Computed values

formula  space group  functional  electrons per atom (filled shells, Se 4p)  band centre from the valence band top (filled shells, Se 4p) [eV]
Ba2TmInSe5  Cmc21  r²SCAN+rVV10  4.9  -1.63